DFT results

Formula; System; Method; Remark; log10 of the pseudo-first-order Eyring rate constant per bond in s⁻¹ at 25 °C and 1 mol/L etchant
VO(OH)2–OVO(OH)2 + H3O⁺(aq) (V–O acid hydrolysis, V2O5 cluster model); reactants plus 3 explicit H2O, etchant conc. 1 M, hydrolysis route; ωB97M-V/SMD//B3LYP-D4; "this method missed its lab check; the metal has fewer neighbors than in many solids, so may react far more easily than its film; the metal may hold too few waters; ωB97M-V's barriers on metals are below measured ones; forms with a further bridge, which can be much lower, were left out"; 1.2